monoclinic Cs3ZnF6 (No. 12) was studied in r²SCAN, where its resistivity–mean free path product along the worst axis equals 51.4 ×10⁻¹⁶ Ω m² and its spin polarisation of the current equals -100 %. monoclinic MgFeSb6 (No. 12) was studied in r2SCAN+rVV10, where its magnetization M equals 0.00 μB/atom. BaAl11 (I41/amd) was studied in r²SCAN, where its color coordinate L* equals 93, its redness (a*) equals 1, its CIE 1976 b* coordinate equals 1 and its chroma (C*_ab) equals 1. Within r²SCAN, YSc3Al8 (P3m1) (remark: metallic, and in good metals electrons carry most of the heat) is found to have an electronic contribution to the thermal conductivity at room temperature (Wiedemann–Franz law) of 37 W/m·K, a bulk modulus divided by modulus of rigidity of 1.30, a longitudinal speed of sound of 7.53 km/s, a shear-wave speed c_s of 4.64 km/s, an average sound speed v_avg of 5.12 km/s, a Debye temperature T_D of 576 K and a κ_ph,min of 1.3 W/m·K. Within r2SCAN+rVV10, monoclinic Y4SnAsTe2 (No. 10) is found to have a DOS at the Fermi level (SOC included) of 0.26 per eV per atom. Within r2SCAN+rVV10 shifted to the HSE06 gap, orthorhombic PuBr3Cl (No. 74) is found to have a calculated offset of the absorption onset above the band gap of 0.15 eV, a direct absorption onset at α = 10 μm⁻¹ of 2.48 eV, an α_dir(589 nm) of 4.5 per μm and a limiting efficiency of a 0.5-micrometre-thick solar cell based on the direct absorption spectrum of 23.2 %. monoclinic KH3Se2O8 (No. 14) was studied in r2SCAN shifted to the HSE06 gap, where its direct absorption onset at α = 1 μm⁻¹ equals 6.40 eV, its calculated offset of the absorption onset above the band gap equals 0.58 eV, its direct absorption onset at α = 10 μm⁻¹ equals 7.04 eV, its α_dir(589 nm) equals 0.00 per μm and its limiting efficiency of a 0.5-micrometre-thick solar cell based on the direct absorption spectrum equals 0.0 %. Within r2SCAN+rVV10, monoclinic BeSb2 (No. 15) is found to have a conduction-band effective mass at 10° from [101] of 0.27 m₀, a conduction-band effective mass at 5° from [10−1] of 0.42 m₀ and an effective mass of electrons along the crystallographic b axis of 0.45 m₀. Within r²SCAN, orthorhombic LaIr2Ge4 (No. 62) is found to have a NN Ir–Ge separation of 2.53 Å and a NN La–Ge separation of 3.01 Å. Within r²SCAN, tetragonal HoZnSn2 (No. 129) is found to have a bare conduction-electron plasma energy E_p of 5.31 eV, a minimum Drude plasma frequency over polarization directions of 4.04 eV, an energy of the lowest plasmon mode of 14.15 eV, an absorptance averaged over the solar spectrum in the opaque limit of 39 %, a T_vis of a 10 nm film of 17 % and a spectral extent of optical hyperbolicity of 0.00 eV. Within r²SCAN, hexagonal LaZnSn (No. 194) is found to have a bare conduction-electron plasma energy E_p of 1.55 eV, a minimum Drude plasma frequency over polarization directions of 1.22 eV, an energy of the lowest plasmon mode of 12.68 eV, an onset of interband transitions of 0.53 eV, an absorptance averaged over the solar spectrum in the opaque limit of 47 % and a T_vis of a 10 nm film of 23 %. LaZn3As3 (Ama2) was studied in r²SCAN, where its NN Zn–As separation equals 2.40 Å and its NN La–As separation equals 3.03 Å.